DFT results

compound, system, functional, remark, "log10 of an upper bound on the rate constant in s⁻¹ at 300 °C, in 100 Pa of N₂"
gas-phase reaction CH3CH(CH3)CH2CH(CH3)CH3 → CH3CH(CH2)CH3 + CH3CHCH3, -, a collision-limit estimate on PBE0-D3(BJ) with Lindemann falloff, not checked against measurements, -10.0
gas-phase reaction SiF3CH3 → CH3 + SiF3, -, a collision-limit estimate on CCSD(T)//PBE0-D3(BJ) with Lindemann falloff, not checked against measurements, -20.3
the gas-phase reaction Ta(N(CH3)2)5 → Ta(N(CH3)2)4 + N(CH3)2, -, a collision-limit estimate on PBE0-D3(BJ) with Lindemann falloff, not checked against measurements, -3.0
gas-phase reaction CH2CHCHCHCCH → CH2CHCHCCCH + H, -, a collision-limit estimate on ωB97M-V//PBE0-D3(BJ) with Lindemann falloff, not checked against measurements, -21.4
gas-phase reaction WCl4 → WCl3 + Cl, -, a collision-limit estimate on ωB97M(2)//PBE0-D3(BJ) with Lindemann falloff, not checked against measurements, -17.1
the gas-phase reaction Pt(CH3)2(cod) → Pt(cyclo[CH2CH2CHCHCH2CHCHCH])(CH3) + CH4, "cod: 1,5-cyclooctadiene", transition-state theory on PBE0-D3(BJ) with Lindemann falloff, "the same calculation in ωB97M-V missed its lab check on main-group rates; a bond opens before this saddle, over an unknown barrier", -6.2
the gas-phase reaction Ti(CH3)2Cp2 → Ti(CH3)2Cp + Cp, -, a collision-limit estimate on PBE0-D3(BJ) with Lindemann falloff, not checked against measurements, -5.4
gas-phase reaction ZnCl2 → ZnCl + Cl, -, a collision-limit estimate on r²SCAN-D4//PBE0-D3(BJ) with Lindemann falloff, not checked against measurements, -27.3
gas-phase reaction SiH2I2 → SiHI2 + H, -, a collision-limit estimate on ωB97M-V//PBE0-D3(BJ) with Lindemann falloff, not checked against measurements, -18.3
gas-phase reaction SiH(CH3)3 → SiH(CH3)2 + CH3, -, a collision-limit estimate on CCSD(T)//PBE0-D3(BJ) with Lindemann falloff, not checked against measurements, -15.6
gas-phase reaction AlH2(iPr-amd) → AlH2(CH3) + CH3CH(CH3)NCNCH(CH3)CH3, "iPr-amd: N,N'-diisopropylacetamidinate", transition-state theory on PBE0-D3(BJ) with Lindemann falloff, "the same calculation in ωB97M-V missed its lab check on main-group rates; the saddle lies below the separated products; a bond opens before this saddle, over an unknown barrier", -9.0
the gas-phase reaction RuH2(PF3)4 → RuH2(PF3)3 + PF3, -, a collision-limit estimate on PBE0-D3(BJ) with Lindemann falloff, not checked against measurements, 1.8
the gas-phase reaction Ni(CH2CHCH2)Cp → NiCp + CH2CHCH2, -, a collision-limit estimate on ωB97M-V//PBE0-D3(BJ) with Lindemann falloff, "not checked against measurements; unsure, as CCSD(T) disagrees", -5.3
gas-phase reaction Al(N(CH3)2)(CH3)2 → Al(CH3N)(CH3)2 + CH3, -, a collision-limit estimate on r²SCAN-D4//PBE0-D3(BJ) with Lindemann falloff, not checked against measurements, -10.0
gas-phase reaction NbCl5 → NbCl4 + Cl, -, a collision-limit estimate on CCSD(T)//PBE0-D3(BJ) with Lindemann falloff, not checked against measurements, -7.7
gas-phase reaction SiCl3OCH(CH3)2 → SiCl3OC(CH3)2 + H, -, a collision-limit estimate on r²SCAN-D4//PBE0-D3(BJ) with Lindemann falloff, not checked against measurements, -16.9
gas-phase reaction RhF3 → RhF2 + F, -, a collision-limit estimate on CCSD(T)//PBE0-D3(BJ) with Lindemann falloff, not checked against measurements; the program warned about an electronic state, -6.7
gas-phase reaction chd → cyclo[CH2CHCHCHCHCH] + H, "chd: 1,3-cyclohexadiene", a collision-limit estimate on ωB97M-V//PBE0-D3(BJ) with Lindemann falloff, not checked against measurements, -11.9
gas-phase reaction Ru(EtCp)(dmpd) → Ru(dmpd) + EtCp, "dmpd: 2,4-dimethylpentadienyl", a collision-limit estimate on ωB97M-V//PBE0-D3(BJ) with Lindemann falloff, not checked against measurements, -25.2
gas-phase reaction Ru(Me-amd)2(CO)2 → Ru(Me-amd)(CO)2 + Me-amd, "Me-amd: N,N'-dimethylacetamidinate", a collision-limit estimate on ωB97M-V//PBE0-D3(BJ) with Lindemann falloff, "not checked against measurements; unsure, as CCSD(T) disagrees", -5.5
gas-phase reaction Pt(CH3)2(CO)2 → Pt(CH3)2(CO) + CO, -, a collision-limit estimate on ωB97M(2)//PBE0-D3(BJ) with Lindemann falloff, not checked against measurements, 3.7
gas-phase reaction Rh2Cl2(CO)4 → Rh2Cl2(CO)3 + CO, -, a collision-limit estimate on r²SCAN-D4//PBE0-D3(BJ) with Lindemann falloff, not checked against measurements, -2.7
gas-phase reaction ZrCpCl3 → ZrCl3 + Cp, -, a collision-limit estimate on CCSD(T)//PBE0-D3(BJ) with Lindemann falloff, not checked against measurements, -19.1
gas-phase reaction MoF5 → MoF4 + F, -, a collision-limit estimate on PBE0-D3(BJ) with Lindemann falloff, not checked against measurements, -17.8
gas-phase reaction Ir(acac)(cod) → Ir(cod) + acac, "acac: acetylacetonate, cod: 1,5-cyclooctadiene", a collision-limit estimate on ωB97M-V//PBE0-D3(BJ) with Lindemann falloff, not checked against measurements, -23.0
the gas-phase reaction Hdmpd → CH3C(CH3)CHCCH2 + CH3, "Hdmpd: 2,4-dimethyl-1,3-pentadiene, dmpd: 2,4-dimethylpentadienyl", a collision-limit estimate on ωB97M-V//PBE0-D3(BJ) with Lindemann falloff, not checked against measurements, -13.7
gas-phase reaction WOF2 → WF2 + O, -, a collision-limit estimate on PBE0-D3(BJ) with Lindemann falloff, not checked against measurements; spin-orbit coupling is treated only roughly; a ground state's spin is unsure, -51.4
gas-phase reaction Ti(CH3)2Cp2 → Ti(CH3)Cp2 + CH3, -, a collision-limit estimate on ωB97M(2)//PBE0-D3(BJ) with Lindemann falloff, not checked against measurements, 1.9
gas-phase reaction Al(C2H5)2(acac) → Al(C2H5)(acac) + C2H5, acac: acetylacetonate, a collision-limit estimate on ωB97M(2)//PBE0-D3(BJ) with Lindemann falloff, not checked against measurements, -8.5
the gas-phase reaction MoOCl4 → MoOCl3 + Cl, -, a collision-limit estimate on CCSD(T)//PBE0-D3(BJ) with Lindemann falloff, not checked against measurements, -1.6
the gas-phase reaction Al(C2H5)Cl2 → AlCl2 + C2H5, -, a collision-limit estimate on r²SCAN-D4//PBE0-D3(BJ) with Lindemann falloff, not checked against measurements, -7.8
gas-phase reaction AlCl2F → AlClF + Cl, -, a collision-limit estimate on r²SCAN-D4//PBE0-D3(BJ) with Lindemann falloff, not checked against measurements, -29.5